Simulation summary

At the MS1 level, Sc substituting for Ta ($\mathrm{Sc_{Ta}}$) in TaTiMg (P4/nmm, #129) (1/8 substitution) shows a density of states N(E) averaged over approximately E$_F$ ± 0.4 eV of 0.978 states/eV per atom. At the DFT (LDA) level, Be substituting for N ($\mathrm{Be_{N}}$) (site 1 of 2) in arsenopyrite-type iridium dinitride (1/24 substitution) (remark: doubtful: it includes the strain energy of another functional's geometry) shows a ΔE$_{sub}$ of 2.10 eV. According to DFT-HSE06, a neutral Si vacancy ($\mathrm{V_{Si}}$) (site 4 of 6) in Ge$_4$Si$_3$ (Cm, #8) (42-atom supercell) has a calculated HOMO-LUMO energy gap ΔE$_{HL}$ of 0.000 eV. At the DFT-r2SCAN level, a two-dimensional structure of AlScCl$_6$ (R3, #146) (2L) shows an E$_{vac}$ − E$_{VBM}$ of 8.38 eV. At the DFT-PBEsol level, the (11-20) surface of Ge2Te3 (R-3m) (6.1 Å film) shows a surface formation energy of 0.42 J m-2. According to DFT-HSE06, a (001)-oriented film of InAu$_3$ (≈10-Å-thick layer) (remark: doubtful) has a work function φ of 4.68 eV. According to DFT (LDA), AlFe$_2$Mn (I4/mmm, #139) has a largest local magnetic moment (spin contribution) of 2.006 μB. At the WC level, InSn3 (P63/mmc) shows a density of states N(E) averaged over approximately E$_F$ ± 0.2 eV of 0.519 states/eV per atom. According to DFT-HSE06, La substituting for Ba ($\mathrm{La_{Ba}}$) (next to 4 Cl and 2 Si) in Ba$_4$SiCl$_4$ (C2/m, #12) (1/12 substitution) has a calculated widest DOS gap near the Fermi level E$_F$ of 0.742 eV and a calculated HOMO-LUMO energy gap ΔE$_{HL}$ of 0.000 eV. At the DFT-HSE06 level, a RuTi$_4$(11$\bar{2}$0) slab (R$\bar{3}$m, #166) (film 8.8 angstroms in thickness) shows a calculated E$_{gap}$ of 0.00 eV. At the PET-MAD-S 1.6 (machine-learned potential) level, CuSr (R$\bar{3}$m, #166) shows an average volume per atom of 31.3 Å^3/atom. According to DFT-PBEsol, Ga substituting for Si ($\mathrm{Ga_{Si}}$) in barium silicide (BaSi$_2$) (P4$_3$32, #212) (1/16 substitution) (remark: doubtful) has a ΔE$_{sub}$ of -0.16 eV. At the DFT-HSE06 level, Nb2GaC MAX phase (P63/mmc) shows a calculated E$_{gap}$ of 0.00 eV. According to SCAN0, CsSrTeF (P4/nmm) has a calculated E$_{gap}$ of 2.50 eV. At the DFT-r2SCAN level, Ru substituting for Fe ($\mathrm{Ru_{Fe}}$) in PtIrFeV (Pmmm, #47) (1/8 substitution) (remark: doubtful) shows an a of 3.722 Å, a unit-cell parameter b of 3.821 Å, a c-axis length of 3.884 Å, an average bond length at the dopant site (12 nearest neighbors) of 2.695 Å and a change in cell volume per atom of 0.392 %. According to DFT-HSE06, the (10-10) surface of TaIrRh (P63/mmc) (15.2 Å film) (remark: doubtful: it includes the strain energy of another functional's geometry) has a surface formation energy of 2.55 J m-2.